DFT results

Formula & Space group & Case & Method & Remark & top zone-centre optical mode [cm-1] \\
\hline
Mg2HgZn2S5 & I-4m2 & at 1.5 GPa & r2SCAN & without LO-TO splitting & 404 \\
Ca2Rh3As & R-3m & -0.5% biaxial strain in the (0001) plane & PET-OMAD-S (machine-learned potential) & without LO-TO splitting & 281 \\